- a 3-atom In cluster on graphene, lowest form found, unreacted with the surface: DFT (PBEsol) (remark: the same calculation in r2SCAN+rVV10 missed its lab check) binding energy per atom against isolated adatoms (positive if bound) 0.26 eV, energy to detach one atom as an isolated adatom 0.59 eV, binding energy per atom against free atoms (positive if bound) 1.22 eV
- metal-ferroelectric-metal stack of (001)-oriented P4mm BaTiO3 and Au(001) electrodes at zero bias, 17 cation planes thick, ending in TiO2, fcc Au strained to fit the film, abrupt single-domain model, planes counted from the interface that the polarization points away from: r²SCAN+rVV10 (remark: not checked against measurements) mean cation Bader charge in cation plane 7 2.30 e, mean cation Bader charge in cation plane 8 1.56 e, mean cation Bader charge in cation plane 9 2.30 e, mean cation Bader charge in cation plane 10 1.56 e, mean cation Bader charge in cation plane 11 2.29 e, mean cation Bader charge in cation plane 12 1.56 e
- isolated neutral Cu–Nb atom pair, lowest electronic state found, head-on collision, by centre-of-mass energy: scalar-relativistic MP2 (remark: not checked against measurements) distance of closest approach (at 1 eV) 1.852 Å, distance of closest approach (at 3 eV) 1.720 Å, distance of closest approach (at 300 eV) 0.810 Å, distance of closest approach (at 1000 eV) 0.605 Å, distance of closest approach (at 3000 eV) 0.4259 Å
- α-GeSe (Pnma), interstitial Na: HSE06 hybrid DFT (remark: this charge state isn't settled) distance from the Na atom to its nearest neighbour, Se (charge +1) 2.61 Å, distance from the Na atom to its nearest neighbour, Se (charge -1) 2.65 Å
- HNEt2 adsorbed on bare α-Al2O3(0001), coverage 0.73 per nm², intact: r²SCAN+rVV10 net Bader charge on the adsorbate 0.02 e, vacuum level shift on adsorption -0.69 eV
- bare Mo(110), reacted COS (split into CO (on Mo) and S (on Mo)), coverage 0.89 per nm²: r²SCAN on r²SCAN+rVV10 geometries (remark: other products may be lower) work function with the adsorbate 4.85 eV
- baddeleyite (zirconium(IV) oxide), vacancy–C defect pair (V_O–C_O), charge +1, spin 1/2, on the O site with 4 Zr at a mean 2.21 Å and the O site with 3 Zr at a mean 2.09 Å, about C1 symmetry, nucleus: O with 3 Zr at 2.03 to 2.19 Å, 3.05 Å from the atom with the most spin: HSE06 hybrid DFT (remark: this charge is never the stable one) net p spin on the atom (in its PAW sphere) 0.019 electrons
- gas-phase dissociation In(tBu)3⁻ → In(tBu)2 + tBu⁻: ωB97M-V//ωB97X-D3(BJ) (remark: not checked against measurements) dissociation energy at 0 K 2.92 eV
- wurtzite ZnO (P63mc), Na on Zn's site, in its lowest form at each charge: HSE06 hybrid DFT (remark: not checked against measurements) isotropic principal value of the elastic dipole (positive if it expands the crystal) (charge -1, Fermi level at the valence band top) 4.4 eV
- ion-pair production in the gas phase (e + SiH3(SH) → SiH2(SH)⁺ + H⁻ + e): ωB97M-V//ωB97X-D3(BJ) (remark: not checked against measurements) thermochemical threshold energy at 0 K 10.27 eV
- interstitial C near the interface of SiO2 on 4H-SiC(1-100), 5.7 Å into the amorphous SiO2 from interface 1, bonded to 1 O + 1 Si at charge +2, bonded to 1 O + 2 Si at charge -2: r2SCAN meta-GGA (remark: one site in one model; includes a wider rearrangement of the stack; the same calculation in HSE06 missed its lab check) effective correlation energy U (charge +1) 0.20 eV, effective correlation energy U (charge 0) 2.84 eV
- MoF5(a) + Si(a) → MoF4(a) + SiF(a) on tetragonal MoSi2(112) (Si-terminated): rev-vdW-DF2 (remark: this method missed its lab check; further bonds break past the saddle) activation barrier from the separately adsorbed reactants 0.55 eV